## MoPt2 (space group Immm), (010) surface, 3.9 Å film
PBE results
near-Fermi-level density of states (DOS, window half-width ≈ 0.2 eV): 1.343 states/eV per atom

## CdGePAs (space group R3m)
PBE results
near-Fermi-level density of states (DOS, window half-width ≈ 0.2 eV): 0.185 states/eV per atom

## PdNiGaAs (space group Pmn21)
r²SCAN+rVV10 results
near-Fermi-level density of states (DOS, window half-width ≈ 0.2 eV): 0.294 states/eV per atom

## L10 NiPt (space group P4/mmm), (110) surface, 3.8 Å film
WC results
near-Fermi-level density of states (DOS, window half-width ≈ 0.2 eV): 1.552 states/eV per atom
spin polarisation near the Fermi level: -55.40 %
maximum local spin moment: 0.840 μ_B

## 2H-elemental silver, (0001) surface plane, 12.0 Å film
SCC-DFTB (tight binding) results
near-Fermi-level density of states (DOS, window half-width ≈ 0.2 eV): 0.364 states/eV per atom

## VSiC2 (space group P3m1), (11-20) surface, 7.8 Å film
PBEsol results
near-Fermi-level density of states (DOS, window half-width ≈ 0.2 eV): 0.356 states/eV per atom

## TiMoN2 (space group P-3m1)
LDA results
near-Fermi-level density of states (DOS, window half-width ≈ 0.2 eV): 0.291 states/eV per atom
average v_F: 3.567 10⁵ m/s

## ε-HfH2 (space group I4/mmm), (100) surface, 6.9 Å film
PBEsol results
near-Fermi-level density of states (DOS, window half-width ≈ 0.2 eV): 0.336 states/eV per atom